Simulation summary

| Compound | Symmetry | Case | Theory | Remark | Result |
|---|---|---|---|---|---|
| amorphous In-Ga-Zn oxide (In:Ga:Zn = 1:4:1) | - | O atom (bonded to 3 In; 2.89 Å from the defect) at interstitial H (charge -1; as H on metal; nearest metals Ga at 1.7 Å, Zn at 1.9 Å, Zn at 2.6 Å, Ga at 3.1 Å and Ga at 3.3 Å) | HSE06 on r2SCAN geometries | such values missed their lab check; a learned potential made the glass; usually not the lowest form at this charge | quadrupole coupling C_Q of ¹⁷O 4.19 MHz |
| Ru_4 cluster supported on a MoTe2 monolayer | - | lowest-energy geometry found, no chemical reaction with the support | GGA-PBEsol | the same calculation in r2SCAN+rVV10 missed its lab check; rests on an intact structure that is metastable against reacting with the surface | energy per atom relative to the bulk metal 2.88 eV; binding energy per atom against free atoms (positive if bound) 4.89 eV; energy to split into adsorbed clusters of 2 and 2 atoms 4.16 eV |
| amorphous-phase Al2SiO5 | - | reaction Al-O + HBr → Al-Br + H-O of one molecule with one Al-O bond, representative scissile bond of 1.81 Å, attacked Al center 4-fold coordinated by O, departing O 3-fold by Al, angled 110° and 115° from that bond | PBE0-D3(BJ) on r2SCAN+rVV10 geometries | not checked against measurements; a learned potential made the glass; the search is unsure in glasses with a metal | energy of the molecule beside the bond before it reacts (relative to the free gas and the empty glass) 1.69 eV |
| the reaction (CH3)3CNH2* → (CH3)3CNH* + H* on Mo(110) precovered with 1.7 C6H6 per nm² | - | 1.75 nm² cell | harmonic transition-state theory on RPBE//rev-vdW-DF2 | may be too fast, as any rise to the separated fragments isn't counted | log10 of the forward rate constant in s⁻¹ (200 °C) 3.4; log10 of the forward rate constant in s⁻¹ (300 °C) 5.0; log10 of the forward rate constant in s⁻¹ (400 °C) 6.2 |
| amorphous In-Ga-Zn oxide (In:Ga:Zn = 2:3:1) | - | O atom (of a hydroxyl; neighbours Ga at 2.10 Å (which has 6 O), In at 2.29 Å (6 O), Zn at 2.32 Å (5 O); H at 0.989 Å; 0.99 Å from the defect) at interstitial H (charge +1; as a hydroxyl; nearest metals Ga at 2.5 Å, Zn at 2.6 Å, Zn at 2.8 Å, In at 2.9 Å and In at 2.9 Å), 1 eV broadening, energy scale calibrated to ZnO's measured peak | r2SCAN with a full core hole | such values missed their lab check; a learned potential made the glass | onset of the O K-edge absorption (where the cross-section reaches 0.25 Mb) 533.36 eV; centroid of the O K-edge absorption (over 528 to 548 eV) 539.17 eV; peak energy of the O K-edge absorption (1st of 2 peaks) 536.2 eV; peak energy of the O K-edge absorption (2nd of 2 peaks) 539.6 eV |
| OH-terminated α-cristobalite SiO2(101) with 4.9 single Si-OH groups per nm² | - | band of the Si-O stretch of OH bonded to Hf and Si (one mode per cell) at the reacting site after the step O-HfCl3* + H2O2 → O-HfCl2(OOH)* + HCl (earlier: HfCl4 binds at O-H and loses Cl as HCl), supercell cross-section 1.6 nm² | HSE06-D3(BJ) | the product may have lower forms | mean length of the stretching bonds 1.676 Å |
| gas-phase reaction of Ru(CH2CHCH2)2(cod) and Al(CH3)3 yielding Ru(CH2CHCH2)(CH3)(cod) and Al(CH2CHCH2)(CH3)2 | - | cod: 1,5-cyclooctadiene | transition-state theory with Eckart tunneling on ωB97M-V//ωB97X-D3(BJ) | not checked against measurements; part of the path wasn't followed, so the barrier may be higher | log10 of the rate constant in cm³ molecule⁻¹ s⁻¹ (100 °C, high-pressure limit) -30.9; log10 of the rate constant in cm³ molecule⁻¹ s⁻¹ (200 °C, high-pressure limit) -27.7; log10 of the rate constant in cm³ molecule⁻¹ s⁻¹ (300 °C, high-pressure limit) -25.6; log10 of the rate constant in cm³ molecule⁻¹ s⁻¹ (400 °C, high-pressure limit) -24.1 |
| missing oxygen atom in amorphous Ga-Zn oxide with an Ga-to-Zn atomic ratio of 1:5 | - | 150-atom model no. 1 | DD-PBE0 + transition-state theory with r2SCAN prefactors | a learned potential made the glass; not checked against measurements | log10 of the diffusivity's Arrhenius prefactor in cm²/s (charge +2, 100 to 400 °C) -1.4 |
| zinc-blende SiGe | No. 216 | Mn_i, an ordered alloy, charge 0, spin 3/2, about C3v symmetry, nucleus: Si with 4 Ge at 2.38 to 2.43 Å and 1 Mn at 2.53 Å, 2.53 Å from the atom with the most spin | DD-PBE0 on HSE06 geometries | the ground state is unsure; the isotropic part lacks core polarization | isotropic ²⁹Si hyperfine coupling a 6.09 MHz; axial ²⁹Si hyperfine coupling b (A∥ = a + 2b) 1.15 MHz |
| NbC (niobium carbide) | No. 225 | Au_Nb | r²SCAN | - | Bader charge of Au 0.32 e; magnetic moment of Au 0 μB; relaxation volume 3.4 Å³; shortest Au-C distance 2.32 Å |
| amorphous Al2O3 film on amorphous In3GaZn2O8 | - | O atom (bonded to 1 H at 0.99 Å, 1 Al at 1.94 Å and 1 In at 2.27 Å; bonded to the added H; 0.6 Å into the amorphous In3GaZn2O8 from the interface) at an In vacancy with added H (charge 0; 1.7 Å into the amorphous In3GaZn2O8 from the interface) in a stack | r2SCAN ΔSCF on HSE06 geometries | atoms' shifts narrowly missed their lab check; one small model of the interface | core-level O 1s binding-energy shift (relative to the same atom without the defect) 1.35 eV |
| hydroxylated wurtzite ZnO(10-10) with 3.0 terminal OH, 3.0 bridging OH and 3.0 H2O per nm² | - | adsorbed product of the step O-H* + AlMe3 → O-AlMe2* + CH4, adsorbed at a surface density of 0.75 × 10¹⁴ per cm² | r2SCAN on r2SCAN+rVV10 geometries | the product may have lower forms | shift of the vacuum level by the adsorbate (relative to the adsorbate-free surface) 0.38 eV |
| scission of a ring bond in cyclo[CCHCHCHCHCH]*, yielding CHCHCHCHCCH*, on W(110) | - | - | optB88-vdW//rev-vdW-DF2 | not checked against measurements | reaction energy (each species adsorbed separately) -1.19 eV |
| Si-rich a-SiN:H with 13 at.% H (Si52N56H16 model) | - | reaction Si-H + H2 → Si-H + H2 of one molecule with one Si-H bond, at one 1.49 Å bond picked for a low transition state, with the attacked Si bonded to 1 H, 2 N and 1 Si, and the leaving H to 1 Si | PBE0-D3(BJ) on r2SCAN+rVV10 geometries | barely checked against measurements; the glass is a bond-switching model; other bonds change too; probably about 0.2 eV too low, to judge by coupled cluster on molecules | transition-state energy (relative to the free gas and the empty glass) 1.77 eV; activation barrier (from the molecule's lowest state beside the bond) 1.92 eV |
| amorphous In-Ga-Zn oxide (In:Ga:Zn = 2:1:3) | - | Zn atom (neighbours O at 1.96, 2.04, 2.04 and 2.05 Å; nearest metal In at 3.07 Å; 2.5 Å from the defect) at interstitial H (charge +1; as a hydroxyl; nearest metals Zn at 2.5 Å, Zn at 2.5 Å, Zn at 2.6 Å, In at 2.7 Å and In at 3.2 Å) | HSE06 on r2SCAN geometries | such values missed their lab check; a learned potential made the glass; includes a lasting rearrangement of the glass | quadrupole coupling C_Q of ⁶⁷Zn -15.9 MHz; field-gradient asymmetry η 0.52 |
| the reaction CH3N* → CH2N* + H* on Pt(111) | - | - | rev-vdW-DF2 | this method missed its lab check | activation barrier from the adsorbed reactant 1.18 eV |